* a-SiO2 with an OH site density of 4.1 sites/nm², tetrakis(tert-butoxo)hafnium adsorbed on a full inhibitor layer of trimethoxy(propyl)silane (bound by Si(nPr)(OMe)3 + H* → SiC5H13O2* + CH4O; 2.8 per nm²), less one molecule per cell,, 1.45 nm² periodic slab model: transition-state theory on optB88-vdW//r²SCAN+rVV10 (remark: not checked against measurements; crowded by its periodic images; one patch of a glass that a learned potential made; the slab has a lower form; with estimated vibrations) Arrhenius activation energy of molecular desorption at 250 °C 1.29 eV, log10 of the first-order rate constant for molecular desorption in s⁻¹ at 150 °C 5.4, log10 of the first-order rate constant for molecular desorption in s⁻¹ at 250 °C 8.4, log10 of the first-order rate constant for molecular desorption in s⁻¹ at 350 °C 10.3
* bare Ru(0001), bis(ethylcyclopentadienyl)ruthenium adsorbed on a full inhibitor layer of trimethylamine (bound by NMe3 → C3H8N* + ½ H2; 3.2 per nm²), less one molecule per cell,, 1.57 nm² cell: transition-state theory on rev-vdW-DF2//r²SCAN+rVV10 (remark: not checked against measurements; with estimated vibrations) Arrhenius activation energy of molecular desorption at 250 °C 0.71 eV, log10 of the first-order rate constant for molecular desorption in s⁻¹ at 150 °C 9.8, log10 of the first-order rate constant for molecular desorption in s⁻¹ at 250 °C 11.4, log10 of the first-order rate constant for molecular desorption in s⁻¹ at 350 °C 12.5